Simulation summary

r²SCAN molecular dynamics run on graphite (0001), one impact of a neutral 14 eV Ar atom, incidence angle 60° from the surface normal, impact parameters 1.42 and 1.17 Å to two top-layer C atoms, slab at 0 K (remark: not checked against measurements; one trajectory, not a mean) finished: kinetic energy of the reflected Ar = 9.65 eV, share of its energy that the reflected Ar keeps = 68.9 %, exit angle of the reflected Ar (from the normal) = 66 degrees, scattering angle of the reflected Ar (from its incident direction) = 54 degrees
r²SCAN molecular dynamics run on bare monoclinic HfO2(-111), one impact of a neutral 25 eV Ar atom, incident along the normal, aimed at a point 0.1 Å from the middle of the widest gap between the top atoms, on a line that passes 0.30 Å from O 2.0 Å below the top and 1.78 Å from Hf 1.5 Å below the top, slab at 0 K (remark: not checked against measurements; one trajectory, not a mean) finished: kinetic energy of the reflected Ar = 7.58 eV, share of its energy that the reflected Ar keeps = 30.3 %, exit angle of the reflected Ar (from the normal) = 15 degrees, scattering angle of the reflected Ar (from its incident direction) = 165 degrees
r²SCAN molecular dynamics run on rearranged form of amorphous SiO2 with F, one impact of a neutral 35 eV Ar atom, incident along the normal, on a line that passes 0.56 Å from F 1.4 Å below the top and 0.92 Å from Si 2.3 Å below the top, slab at 0 K (remark: not checked against measurements; the total energy wasn't well conserved; one trajectory, not a mean; a learned potential made the glass) finished: kinetic energy of the reflected Ar = 0.35 eV, share of its energy that the reflected Ar keeps = 1.0 %